Simulation summary

- CH3CCHCCH3 adsorbed on Al/Sc-terminated Al3Sc(111): r2SCAN+rVV10//rev-vdW-DF2 (remark: the same calculation in rev-vdW-DF2 missed its lab check) reaction energy of formation from gaseous CH$_{4}$ and gaseous H$_{2}$ 4.42 eV
- wurtzite InN (P63mc), interstitial Ru: r2SCAN with HSE06 band edges (remark: an unsure finite-size correction; a lower state may be missing; less sure for a partly filled d or f shell; this method missed its lab check) (3+/2+) charge transition level above the VBM 0.44 eV, (3+/2+) charge transition level below the CBM 0.24 eV
- Ga-Zn-O in the amorphous phase (Ga:Zn at. ratio 1:5), O atom (bonded to 2 Ga and 1 Zn; 3.10 Å from the defect) at an O vacancy holding one H (charge -1; as H on metal; the missing O was bonded to 1 Ga and 2 Zn; nearest metals Zn at 1.8 Å, Zn at 2.1 Å, Zn at 2.7 Å, Zn at 2.7 Å and Ga at 2.9 Å): HSE06 on r2SCAN geometries (remark: such values missed their lab check; a learned potential made the glass; metals trap two of the electrons, and in HSE06 such forms are almost never as stable as charge +1) ¹⁷O C_Q 4.74 MHz
- the 180° domain wall on (31-40) in wurtzite LiI, an IDB* with a kink every 3½ cells, whose step moves those kinks: r2SCAN+rVV10 (remark: this method missed its lab check) expansion across the domain wall 7 pm
- a-Al$_{2}$O$_{3}$ functionalized with OH at 7.2 groups/nm², C atom (in C2H2; bonded to H and C, and to O of the surface) of reacted C2H2 (turned into C2H3O (with OH from the slab, on Al)), coverage 0.90 per nm²: PBEsol ΔSCF on r2SCAN+rVV10 geometries (remark: one small patch, and a learned potential made the glass; the surface is metastable, as it has a lower form; other products may be lower) C 1s binding energy (referenced to the vacuum level of the adsorbate-free surface, calibrated to one measured line) 290.94 eV
- AbA BcB CaC van der Waals homostructure of 3 MoSe$_{2}$ layers, sites lettered from the bottom, anions in capitals, doped by two symmetric gates, carriers at 300 K, atoms held fixed: rev-vdW-DF2 with spin-orbit coupling (remark: not checked against measurements; rough if the carriers fill a light pocket) Fermi level relative to the valence band maximum at a hole density of 3×10¹³ cm⁻² -60 meV, Fermi level relative to the valence band maximum at a hole density of 1×10¹³ cm⁻² -7 meV, Fermi level relative to the valence band maximum at a hole density of 0.3×10¹³ cm⁻² 33 meV, E$_{F}$ − E$_{CBM}$ at an electron doping of 0.3×10¹³ cm⁻² -62 meV, E$_{F}$ − E$_{CBM}$ at an electron doping of 1×10¹³ cm⁻² -28 meV, E$_{F}$ − E$_{CBM}$ at an electron doping of 3×10¹³ cm⁻² 7 meV
- bare CoSi2(111), ending in a Si-Co-Si trilayer, F atom (bonded to Si of the surface) of adsorbed atomic F, coverage 0.91 per nm²: r2SCAN+rVV10 bond length between adsorbate F and surface Si 1.61 Å, height h above the top non-H atom of the adsorbate-free slab 1.5 Å
- gaseous MoO2(NH2)⁻, singlet, anion of: amidodioxomolybdenum: ωB97X-D3(BJ) ZPE 0.825 eV, lowest harmonic wavenumber ν̃_min 100 cm⁻¹, largest harmonic wavenumber 3687 cm⁻¹
- pair of neutral Li and B atoms in vacuum, lowest electronic state found, relative to the separate atoms: scalar-relativistic LDA (remark: not checked against measurements) interatomic potential energy U(r) at r = 0.05 Å 3295.7 eV, interatomic potential energy U(r) at r = 0.07 Å 2136.9 eV, interatomic potential energy U(r) at r = 0.1 Å 1313.1 eV, interatomic potential energy U(r) at r = 0.125 Å 952.8 eV, interatomic potential energy U(r) at r = 0.15 Å 724.6 eV, interatomic potential energy U(r) at r = 0.2 Å 455.4 eV
- Ni (Fm$\bar{3}$m), O trapped at a vacancy, ferromagnetic, O next to 4 Ni, including the vacancy's formation, O taken from H2O with release of H2: PBEsol on rescaled RPBE geometries (remark: not checked against measurements) heat of solution without zero-point correction 3.41 eV, E$_{sol}$ incl. RPBE ZPE 3.17 eV
- ZnInGaO4 (R3m), Ti on Zn's site, ordered model, charge +2, no free-carrier scattering, 1e20 defects/cm³, averaged over directions: HSE06 (partly with r2SCAN force constants) + T-matrix and Boltzmann transport (remark: the same calculation in r2SCAN missed its lab check on dopants that give free carriers; the defect's scattering is probably a little low; the real, disordered material conducts heat much less well; probably a little high, from the phonon mesh) relative lowering of the 300 K lattice thermal conductivity 15 %, additional thermal resistivity at 300 K 6.9 m K/kW
- AlHMe2 adsorbed on hydroxylated anatase TiO2(001), with 4.7 terminal OH per nm², coverage 0.78 per nm², intact: HSE06-D3//r2SCAN+rVV10 (remark: not checked against measurements; the real surface's reconstruction is left out; counts from the monomer, though the vapour can be largely dimers; at best metastable, as a reacted form is lower in r2SCAN+rVV10) E$_{ads}$ (negative for stable adsorption) -1.77 eV
- CuAl2 (I4/mcm), free-standing 0.49 nm diameter [110] nanowire, 11 atoms per repeat, as Al7Cu4: r2SCAN meta-GGA (remark: this method missed its lab check on elements' work functions; partly reconstructed from the ideal cut) work function 4.11 eV
- aqueous [Hf(H3SiO4)2(OH)2(H2O)2], octahedral, singlet, ligand bound by 2 O, protonated at O ×6; ligand, in any protonation state: silicate: B3LYP-D4/C-PCM with 12 explicit outer waters mean Hf–O_ligand bond distance 2.038 Å, average Hf–OH bond length 2.050 Å, average hafnium–water bond length 2.280 Å, number of hydrogen bonds accepted from the solute by outer-shell water molecules 8, n$_{HB}$ accepted from outer-shell waters 6
- bare TiSi$_{2}$(001) in the C54 phase, Mo(C6H6)2 adsorbed, 1.57 nm² cell: transition-state theory on rev-vdW-DF2//r2SCAN+rVV10 (remark: not checked against measurements; a lower, reacted state exists; a structure isn't fully relaxed; the slab has a lower form) Arrhenius parameter E$_{a}$ of molecular desorption at 250 °C 0.77 eV, log10[k$_{des}$,mol (s⁻¹)] at 150 °C 6.9, log10[k$_{des}$,mol (s⁻¹)] at 250 °C 8.7, log10[k$_{des}$,mol (s⁻¹)] at 350 °C 9.8, log10[k$_{des}$,mol (s⁻¹)] at 450 °C 10.7
- bare, unpassivated NiSi(010) (space group No. 62, Pnma setting, b shortest), F atom (bonded to Mo, and to Ni of the surface) of intact adsorbed MoF6, coverage 0.89 per nm²: r2SCAN+rVV10 (remark: the thin slab distorts; the surface is metastable, as it has a lower form; partly dissociated, with a bond stretched by over 18%; at best metastable, as a reacted form is lower) F-Mo bond distance 1.95 Å, bond length between adsorbate F and surface Ni 2.13 Å, height h above the top non-H atom of the adsorbate-free slab 1.9 Å